First-principles data

When LaLi₄N₄Nb (P2/m) is calculated with PET-OMat-S (machine-learned potential), the formation energy from the elements is -0.86 eV per atom.
When Hg4Zn4S7Se (P3m1) (-4.5% uniaxial strain along [0001], other dimensions held) is calculated with PET-OMat-S (machine-learned potential) (remark: without LO-TO splitting), the highest-frequency Γ mode without LO–TO splitting is 337 1/cm.
We ran PW91 on Cu₃MgO₄ (P3m1) (remark: doubtful: it includes the strain energy of another functional's geometry) and found that its formation energy from the elements is -0.98 eV per atom.
We ran SevenNet-l3i5 (machine-learned potential) on Al₄Co₁₅ (P4/mmm) (-3% isotropic strain within the (001) plane) and found that its strain-induced change in total energy is 9.163 meV atom⁻¹ and its avg. in-plane stress (+ = tension) is -4.627 GPa.